DFT results

Li$_2$GeVO$_4$ (Pmn2$_1$) / PBE+U / volume 11.3 Å^3/atom
RuIr$_2$NbO$_8$ (Cmm2), (001) plane strained biaxially by +1% / SevenNet-l3i5 (machine-learned potential) / volume 11.4 Å^3/atom
HgP$_4$ (P2$_1$/c) / GGA-PBEsol / volume 20.8 Å^3/atom
MgZnO$_2$ (Cm) / optB88-vdW (remark: doubtful: it includes the strain energy of another functional's geometry) / formation enthalpy -2.33 eV/atom
CrMnSi$_2$ (P2$_1$), +3% strain along the [010] axis, no transverse cell relaxation / GGA-PBE / average nearest-neighbor distance 2.328 Å / distance from manganese to the closest atom in its first coordination shell 2.306 Å / largest Mn–ligand distance in the first coordination shell 2.869 Å
Cs2AgScF6 (Fm-3m), lattice fixed to that of Cs2AgGaF6 / MACE-MPA-0 (machine-learned potential) / compression modulus 50 GPa
TaNbN$_2$ (Pmm2), (001) plane strained biaxially by +2% / GGA-PBEsol / N(E) within ~0.2 eV of E$_F$ 0.052 states/eV per atom / total energy per atom referenced to zero strain 19.86 meV/atom / mean in-plane stress σ$_∥$ (positive = tensile) 14.78 GPa
Pr2Co4Ni3B3 (P6/mmm) / GGA-PBE / volume 12.3 Å^3/atom
Na$_6$O$_2$BrI (P4/mmm), (100) plane strained biaxially by -0.5% / GGA-PBE / direction-averaged hole mass m$_h$ (harmonic mean) 1.371 mₑ / total energy per atom referenced to zero strain 0.237 meV/atom / mean in-plane stress σ$_∥$ (positive = tensile) -0.332 GPa
SnWO5 (Pm), +1% biaxial strain in the (001) plane, other dimensions held / PET-OMat-S (machine-learned potential) / total energy per atom referenced to zero strain 3.700 meV/atom / mean in-plane stress σ$_∥$ (positive = tensile) 4.080 GPa
ZrSSe (P$\bar{6}$m2) / PBE+D3(BJ) / volume 22.9 Å^3/atom
FeGa$_2$S$_4$, 2D slab, in-plane strain: +2.25%, biaxial / GGA-PBEsol / net magnetic moment μ 0.56 μB/atom
Th$_2$PO$_2$I (P4mm) / r²SCAN / single-crystal elastic constant C33 38.78 GPa / single-crystal elastic constant C44 25.18 GPa / Poisson's ratio (Voigt–Reuss–Hill average) 0.198 / polycrystalline longitudinal sound velocity 3.438 km s⁻¹ / transverse wave speed c$_T$ in a polycrystalline solid 2.109 km s⁻¹ / Debye temperature Θ$_D$ from the average sound velocity 245.5 K
MoSeTe, 2D slab, -0.75% in-plane uniaxial strain perpendicular to the shortest lattice vector / HSE06@PBE (remark: doubtful) / IP 5.55 eV
chalcopyrite AgAlSe$_2$, (100) plane strained biaxially by -3% / PET-OMAD-S+D3(BJ) (machine-learned potential) (remark: without LO-TO splitting) / highest Γ-point phonon frequency 375 cm-1
ZrTiSi$_4$ (C2/m), (100) plane strained biaxially by -0.8% / vdW-DF-cx / computed band gap 0.00 eV
LaYGeI$_2$, 2D slab, in-plane strain: -0.75%, biaxial / GGA-PBE / average nearest-neighbor distance 3.081 Å / thickness between the outermost atoms 7.364 Å / distance from yttrium to the closest atom in its first coordination shell 2.945 Å / largest Y–ligand distance in the first coordination shell 3.181 Å
CsHgAs$_3$O$_6$ (R3), +2% biaxial (0001) strain at constant perpendicular cell length / r²SCAN / direction-averaged hole mass m$_h$ (harmonic mean) 0.949 mₑ / total energy per atom referenced to zero strain 2.094 meV/atom / mean in-plane stress σ$_∥$ (positive = tensile) 1.029 GPa
TiMo (Pmm2) / GGA-PBE / formation enthalpy -0.08 eV/atom
tetragonal gamma-LiAlO$_2$, (001) plane strained biaxially by -0.8% / GGA-PBEsol / electron effective mass 0.47 mₑ
Sc$_3$AlN$_4$ (R$\bar{3}$m), (10$\bar{1}$0) plane strained biaxially by +1.5% / GGA-PBE / total energy per atom referenced to zero strain 6.692 meV/atom / mean in-plane stress σ$_∥$ (positive = tensile) 6.473 GPa
WMoO$_5$ (Amm2), (001) plane strained biaxially by +3.6% / r²SCAN / a-axis length 3.926 Å / unit-cell parameter b 3.871 Å / c-axis lattice parameter 12.78 Å / mass per unit volume 6.149 g cm⁻³ / average nearest-neighbor distance 1.929 Å / distance from oxygen to the closest atom in its first coordination shell 1.830 Å
Ti$_8$Mo$_4$CN$_3$ (P$\bar{3}$m1) / GGA-PBEsol / N(E) within ~0.4 eV of E$_F$ 0.868 states/eV per atom
Sc2Ti2O7 (C2/m), +0.75% uniaxial strain along [100] / r²SCAN / electron effective mass 3.12 mₑ